r2SCAN run on VP4 [C2/c] finished: heat of formation = -0.45 eV/atom
r2SCAN run on RhPd3Ge4 [Pm] finished: heat of formation = -0.47 eV/atom
r2SCAN+U+rVV10 run on In2VCl2F2 [C2/m] finished: heat of formation = -1.78 eV/atom
r2SCAN+rVV10 run on SrP [P-62m] finished: heat of formation = -1.26 eV/atom
r2SCAN run on Cu8AuSe6 [R-3] finished: heat of formation = -0.10 eV/atom
r2SCAN run on KBeAmF6 [P21/m] finished: heat of formation = -3.66 eV/atom
r2SCAN run on RbNi4As3 [P4/mmm] finished: heat of formation = -0.36 eV/atom
r2SCAN run on Y2VRu3 [Cmmm] finished: heat of formation = -0.24 eV/atom
r2SCAN run on CaScRuO6 [P-31c] finished: heat of formation = -2.15 eV/atom
r2SCAN+U run on CuMg14MnO16 [Pmmm] finished: heat of formation = -2.83 eV/atom
r2SCAN+U run on KNp4O12 [C2/m] finished: heat of formation = -2.89 eV/atom
r2SCAN run on Ca2MnCu3As4 [P-4m2] finished: heat of formation = -0.64 eV/atom
r2SCAN run on HfPtCuIn [F-43m] finished: heat of formation = -0.62 eV/atom
r2SCAN+rVV10 run on C14H14CoN2O4 [P-1] finished: heat of formation = -0.29 eV/atom
r2SCAN run on HoZnSn2 [P4/nmm] finished: heat of formation = -0.47 eV/atom
r2SCAN+rVV10 run on K2TlRuCl6 [P-1] finished: heat of formation = -1.48 eV/atom